Calculated properties

crystal	case	theory	remark	ε∞ (mean)
Hf₀.₇₅Zr₀.₂₅O₂ in the tetragonal P42/nmc structure with Ga replacing 12.5% of the cations, charge-balanced by vacancies on 3.12% of the O sites	stress-free, one quasi-random Hf21Zr7Ga4O62 cell	GGA-PBEsol	not checked against measurements; the tetragonal cell is distorted, and is tetragonal only on average	5.14
tetragonal P42/nmc HfO₂ with Ca and W substituting 6.25% and 6.25% of the cations, respectively	stress-free, one quasi-random Hf28Ca2W2O64 cell	r2SCAN+rVV10	not checked against measurements; the tetragonal cell is distorted, and is tetragonal only on average	4.76
Ca-doped t-HfO₂ (P42/nmc) with 3.12% cation substitution, 1.56% charge-compensating and 1.56% uncompensated O vacancies per O site	stress-free, one quasi-random Hf31CaO62 cell	r²SCAN	not checked against measurements; the tetragonal cell is distorted, and is tetragonal only on average	4.79
oxygen-deficient monoclinic HfO₂ (P21/c) with Y at a cation fraction of 6.25%, compensating vacancies at 1.56% of the oxygen positions and plane-by-plane dopant filling of contiguous cation planes normal to the polar cell's b axis	stress-free, Hf30Y2O63 cell	LDA	not checked against measurements	4.91
m-phase HfO₂ (P21/c) containing calcium at 6.25% and niobium at 12.5% of all cations	stress-free, one quasi-random Hf26Nb4Ca2O64 cell	r²SCAN	not checked against measurements	4.70
polar orthorhombic (Pca21) Hf0.75Zr0.25O2 with Si on 6.25% of the cation sites	stress-free, one quasi-random Hf23Zr7Si2O64 cell	LDA	not checked against measurements	5.14
P42/nmc polymorph of ZrO₂ with an overall cation-site Al occupancy of 6.25%, a compensating O-site vacancy fraction of 1.56% and the dopants ordered to fill contiguous cation planes one at a time, perpendicular to the polar polymorph's c axis	stress-free, Zr30Al2O63 cell	LDA	not checked against measurements	5.44
tetragonal (P42/nmc) ZrO2 with Ge on 6.25% of the cation sites and Ti on 6.25% of the cation sites	stress-free, one quasi-random Zr28Ge2Ti2O64 cell	HSE	not checked against measurements; the tetragonal cell is distorted, and is tetragonal only on average	4.71
tetragonal (P42/nmc) HfO2 with Ho on 6.25% of the cation sites and compensating vacancies on 1.56% of the O sites	stress-free, one quasi-random Hf30Ho2O63 cell	r2SCAN+rVV10	not checked against measurements	4.73
polar orthorhombic (Pca21) HfO2 with Sc on 6.25% of the cation sites and H on 3.12% of the anion sites	stress-free, one quasi-random Hf30Sc2O62H2 cell	GGA-PBEsol	not checked against measurements	5.15
Hf₀.₅Zr₀.₅O₂ in the tetragonal P42/nmc structure with Pr replacing 18.8% of the cations, charge-balanced by vacancies on 4.69% of the O sites	stress-free, one quasi-random Hf13Zr13Pr6O61 cell	r2SCAN+rVV10	not checked against measurements; the tetragonal cell is distorted, and is tetragonal only on average; the cell is held, and may deform if free; nearer to cubic than to tetragonal	4.78
tetragonal (P42/nmc) HfO2 with La on 12.5% of the cation sites and compensating vacancies on 3.12% of the O sites, with the dopants filling adjacent cation planes in turn, normal to the polar phase's b axis	stress-free, Hf28La4O62 cell	GGA-PBEsol	not checked against measurements; the tetragonal cell is distorted, and is tetragonal only on average	5.12
monoclinic (P21/c) Hf0.5Zr0.5O2 with Ga on 3.12% of the cation sites, Sc on 3.12% of the cation sites and compensating vacancies on 1.56% of the O sites	stress-free, one quasi-random Hf15Zr15GaScO63 cell	HSE	not checked against measurements	4.35
polar orthorhombic (Pca21) Hf0.5Zr0.5O2 with K on 6.25% of the cation sites and compensating vacancies on 4.69% of the O sites	stress-free, one quasi-random Hf15Zr15K2O61 cell	HSE	not checked against measurements; a more distorted form of the stress-free polar phase is lower	4.39
ZrO₂ in the tetragonal P42/nmc structure with Y replacing 12.5% of the cations, charge-balanced by vacancies on 3.12% of the O sites	clamped to the polar phase's (001) plane at 0% biaxial strain, in its own lowest orientation, one quasi-random Zr28Y4O62 cell	GGA-PBEsol	not checked against measurements; the tetragonal cell is distorted, and is tetragonal only on average	5.35
polar Pca2₁ phase of ZrO₂ doped with C on 3.12% of anion sites and compensated by vacancies on 3.12% of O sites	stress-free, Zr32C2O60 cell	HSE	not checked against measurements	4.92